r2SCAN+rVV10 run on Be(N3)Cl [Pnna] finished: magnetic moment = 0.0 μB/atom
DFT-r2SCAN run on α-sodium thioantimonate finished: magnetic moment = 0.0 μB/atom
r2SCAN+rVV10 run on Li2BiCuCl6 [R3] finished: magnetic moment = 0.0 μB/atom
rev-vdW-DF2 run on K2OsO2Cl4 [I4/mmm] finished: magnetic moment = 0.0 μB/atom